clean Ru(0001), tricarbonyl(2,3-dimethylbutadiene)ruthenium adsorbed on a full inhibitor layer of ethanol (bound by EtOH → C2H5O* + ½ H2; 5.7 per nm²), cell footprint 1.57 nm² by rev-vdW-DF2//r²SCAN+rVV10 (remark: not checked against measurements) -> molecular adsorption energy (negative if bound) -0.37 eV
polar orthorhombic (Pca21) ZrO₂ with Sb on 6.25% of the cation sites and compensating vacancies on 1.56% of the O sites, cell and ions relaxed to zero stress, single Zr₃₀Sb₂O₆₃ SQS cell by r²SCAN (remark: not checked against measurements) -> lattice constant a 5.313 Å, lattice constant b 5.082 Å, lattice constant c 5.115 Å
H-passivated Si(001)-(2×1) with one P atom immediately below the reaction site, reaction H* + H* → H2(g) (recombinative desorption) at neighbouring atoms of two dimers in one row (Si-H and Si-H), cell cross-section 2.36 nm² parallel to the surface by RPBE//r²SCAN+rVV10 (remark: r2SCAN+rVV10 missed its lab check on barriers) -> activation barrier 1.50 eV, reverse barrier (from the adsorbed products) 0.55 eV
the gas-phase dissociative electron attachment e⁻ + MgH(OiPr) → MgH⁻ + OiPr by PBE0-D3(BJ)//ωB97X-D3(BJ) (remark: not checked against measurements) -> thermochemical threshold energy at 0 K 3.15 eV
Si(100)-(2×1) slab fully Cl-capped at the dimers, one Cl per dimer atom, etch step (*Si)SiCl3 + *Si-Cl → *Si-*Si + SiCl4(g) (SiCl4 leaving, with a neighbour's Cl; once the site has reacted with 2 Cl2), simulation cell with a 1.18 nm² cross-section parallel to the surface by r²SCAN+rVV10 (remark: not checked against measurements; includes the strain of a crowded layer) -> reaction energy (to the separated products, at the best site found) -1.00 eV, reaction energy (to the adsorbed products, before desorption) -0.67 eV
isolated neutral V–Cr diatomic system, lowest state found, impact parameter b = 0, vs. Ecm by scalar-relativistic MP2 (remark: not checked against measurements; less sure, as one determinant describes the pair poorly; far from CCSD(T), as second order isn't enough) -> distance of closest approach (at 1 eV) 1.223 Å, distance of closest approach (at 3 eV) 1.205 Å
rocksalt-structured AlN with 8.33% of its cation sites taken by Zn and 8.33% by Hf, cell and ions relaxed to zero stress, single Al₄₀Zn₄Hf₄N₄₈ SQS cell by r²SCAN+rVV10 -> effective coordination number of N 5.8, mean bond length of N 2.051 Å
gas-phase dissociative ionization e⁻ + ZrCl4(py) → ZrCl3(py)⁺ + Cl + 2 e⁻, py: pyridine by B2GP-PLYP-D3(BJ)//ωB97X-D3(BJ) (remark: not checked against measurements) -> thermochemical threshold energy at 0 K 10.34 eV
one-monolayer-thick SnS nanosheet adopting the SnS structure type, subjected to -1% biaxial strain, after structural optimization of a polar input geometry by HSE06 on r²SCAN+rVV10 geometries (remark: not checked against measurements) -> in-plane 2D polarization 333 pC/m, effective charge of a metal atom over its polar displacement 4.4 e
gas-phase reaction GeH3(SH) → GeH2 + H2S by PBE0-D3(BJ) (remark: not checked against measurements; the saddle lies below the separated products) -> activation enthalpy at 298 K (one step) 192.6 kJ/mol, activation entropy at 298 K and 1 bar (one step) 6 J/(mol K)
F-doped amorphous In-Zn-O (one F_O, In:Zn = 2:1), q = +1, In–F–In bridging fluoride, bond lengths 2.10 and 2.11 Å by r²SCAN (remark: a learned potential made the glass) -> highest harmonic wavenumber of the defect's atoms, with the host held 472 cm-1, Bader charge of that F -0.79 e
non-crystalline In–Ga–Zn oxide with [In]:[Ga]:[Zn] = 1:1:4, Ga atom (bonded to 4 O; 3.57 Å from the defect) at an O vacancy holding one H (charge +1; as H on metal; the missing O was bonded to 1 In, 1 Ga and 2 Zn; nearest metals Ga at 1.9 Å, Zn at 2.0 Å, In at 2.5 Å, Zn at 2.6 Å and Zn at 3.3 Å) by HSE06 on r²SCAN geometries (remark: such values missed their lab check; a learned potential made the glass) -> quadrupole coupling C_Q of ⁷¹Ga 11.7 MHz
F⁻-induced Si–O bond scission in Si(CH₃)(OH)₂–OSi(OH)₃ (low-k SiCOH cluster model) in aqueous solution, explicit solvation by 3 further H2O, 1 mol dm⁻³ etchant, by an associative mechanism by ωB97M-V/C-PCM//B3LYP-D4 (remark: this method missed its lab check) -> Gibbs energy barrier at 25 °C (largest rise from the reactants or any minimum reached first) 62.1 kJ/mol, log10 of the Eyring rate per bond in s⁻¹ (25 °C, 1 mol/L of etchant) 1.9
amorphous InGaZnO4 of low density (5.53 g/cm³), O atom (bonded to 2 In and 1 Zn; 2.02 Å from the defect) at interstitial H (charge +1; as a hydroxyl; nearest metals Zn at 2.4 Å, Zn at 2.4 Å, Zn at 2.4 Å, Ga at 2.4 Å and In at 2.7 Å) by r²SCAN (remark: not checked against measurements; a learned potential made the glass; without the cell's charged background, about 0.2 eV higher per unit of positive charge; with the core hole its sign may differ) -> initial-state O 1s binding-energy shift (relative to its element's mean in the defect-free film) -0.23 eV, initial-state O 1s binding-energy shift (relative to the same atom without the defect) 0.26 eV
a vacancy of S beside a vacancy of S in the same plane in free-standing monolayer 1T-PtS2 by dielectric-dependent range-separated hybrid r²SCAN (remark: the defect holds the carrier little better than the perfect sheet does; such values missed their lab check) -> transition level above valence band (-1/-2) 3.13 eV, transition level below conduction band (-1/-2) 0.03 eV, transition level relative to the vacuum level (-1/-2) -4.13 eV
SiH₃SiH₂SiH₂* decomposition to SiH₃SiH₂* + SiH₂* on an Si-terminated MnP-type RhSi(011) slab with axes labelled so that b < a < c by RPBE//rev-vdW-DF2 (remark: the saddle has no imaginary mode on a rigid slab) -> activation barrier from the adsorbed reactant 0.56 eV